DFT results

PET-OMat-S (machine-learned potential) run on Ni2Sb2Zr [I4/mmm] (remark: without LO-TO splitting) finished: highest zone-center phonon = 235 cm-1
MACE-MPA-0 (machine-learned potential) run on Ni6Cu2SnPb11 [Pm] (remark: without LO-TO splitting) finished: highest zone-center phonon = 177 cm-1
PBEsol run on Au2GdMg [Fm-3m] (remark: without LO-TO splitting) finished: highest zone-center phonon = 199 cm-1
SevenNet-0 (machine-learned potential) run on ZrPt2 [Immm] (remark: without LO-TO splitting) finished: highest zone-center phonon = 135 cm-1
PET-OMat-S (machine-learned potential) run on Pt3SiGe4 [Pm] (remark: without LO-TO splitting) finished: highest zone-center phonon = 328 cm-1
PBEsol run on H2La2STe [P-3m1] (remark: without LO-TO splitting) finished: highest zone-center phonon = 991 cm-1
MACE-MPA-0 (machine-learned potential) run on Ga3BN2As2 [Pm] (remark: without LO-TO splitting) finished: highest zone-center phonon = 557 cm-1
r2SCAN run on PdTe [Fm-3m] (remark: without LO-TO splitting) finished: highest zone-center phonon = 139 cm-1